{"formula": "Ce_Ga-doped α-Ga2O3 (R-3c) at 3.12% Ga-site occupancy (1.3×10^21 cm^-3)", "case": "neutral dopants in a periodic supercell, undoped r2SCAN lattice parameters, without SOC", "xc": "LAK on r²SCAN geometries", "remark": "not checked against measurements; dopant states pin the Fermi level, so the carrier count is an estimate; the valence band edge is ill-defined", "mean energy of the second-lowest majority-spin Ce f level in the conduction band (above the valence band edge) [eV]": 5.67, "bottom of the second-lowest majority-spin Ce f level in the conduction band (above the valence band edge) [eV]": 5.57, "top of the second-lowest majority-spin Ce f level in the conduction band (above the valence band edge) [eV]": 5.77, "filling of the second-lowest majority-spin Ce f level in the conduction band [%]": 0.0, "share on Ce of the second-lowest majority-spin Ce f level in the conduction band [%]": 90}